First-principles data

compound, symmetry, case, theory, result
Mo1 Nb2 W1, Pmm2, -, GGA-PBE, longest center-to-vertex distance in the W coordination polyhedron 2.825 Å
Al12 Mo1 Ta2 W1, Pmmm, -, GGA-PBEsol, longest center-to-vertex distance in the W coordination polyhedron 2.812 Å
Mo1 Si4 W1, C2/m, biaxially strained by +2% in the (001) plane, GGA-PBEsol, longest center-to-vertex distance in the W coordination polyhedron 2.663 Å; perpendicular strain ε_⊥ along the (001) normal -0.893 %
Td-WTe2, -, +1% [010] uniaxial strain, PBE+D3(BJ), longest center-to-vertex distance in the W coordination polyhedron 2.852 Å; strain averaged over the two transverse directions -0.393 %
Mo1 Nb1 Re1 S8 W1, Pmm2, biaxially strained by +1% in the (010) plane, r2SCAN+D3(BJ), longest center-to-vertex distance in the W coordination polyhedron 2.420 Å; perpendicular strain ε_⊥ along the (010) normal -0.120 %
Mo3 W1, P2/m, biaxially strained by +3% in the (001) plane, GGA-PBEsol, longest center-to-vertex distance in the W coordination polyhedron 2.802 Å; perpendicular strain ε_⊥ along the (001) normal -2.492 %
Ge1 Si2 W5, Ima2, biaxially strained by +2.4% in the (100) plane, GGA-PBEsol, longest center-to-vertex distance in the W coordination polyhedron 3.351 Å; perpendicular strain ε_⊥ along the (100) normal -1.787 %
O9 Te1 W2, Cmmm, -, GGA-PBE, longest center-to-vertex distance in the W coordination polyhedron 1.920 Å
W3MoSi8, C2/m, at 2 GPa, GGA-PBEsol, longest center-to-vertex distance in the W coordination polyhedron 2.614 Å; ΔV/V_0 -0.854 %
P2 W1, Cmc2_1, -, GGA-PBE, longest center-to-vertex distance in the W coordination polyhedron 2.507 Å
Mo1 S3 Se1 W1, Cm, biaxially strained by -3% in the (100) plane, PBE+D3(BJ), longest center-to-vertex distance in the W coordination polyhedron 2.514 Å; perpendicular strain ε_⊥ along the (100) normal 1.082 %
N6 Ti1 V2 W3, Imm2, +3% [001] uniaxial strain, r²SCAN, longest center-to-vertex distance in the W coordination polyhedron 2.179 Å; strain averaged over the two transverse directions -0.541 %
S1 Se3 W2, Pmn2_1, biaxially strained by -0.75% in the (001) plane, PBE+D3(BJ), longest center-to-vertex distance in the W coordination polyhedron 2.535 Å; perpendicular strain ε_⊥ along the (001) normal 0.289 %
W3Re, Immm, +1.6% uniaxial strain along [010], r²SCAN, longest center-to-vertex distance in the W coordination polyhedron 2.756 Å; strain averaged over the two transverse directions -0.446 %
N3 P1 W1, Amm2, biaxially strained by +2% in the (010) plane, GGA-PBEsol, longest center-to-vertex distance in the W coordination polyhedron 2.044 Å; perpendicular strain ε_⊥ along the (010) normal -1.495 %
Mo3 Se4 Te4 W1, Imm2, -, rVV10, longest center-to-vertex distance in the W coordination polyhedron 2.768 Å